Simulation summary

Formula	Space group	Theory	Result
tetragonal intermetallic MnCu14Sn	P4/mmm, No. 123	HSE	density of states within about 0.4 eV of the Fermi level 0.230 states/eV per atom; spin polarisation near the Fermi level 1.25 %; largest spin moment on one atom 4.443 μB
monoclinic In8Al2N8BiSb	Pm, No. 6	vdW-DF-cx	density of states within about 0.4 eV of the Fermi level 0.147 states/eV per atom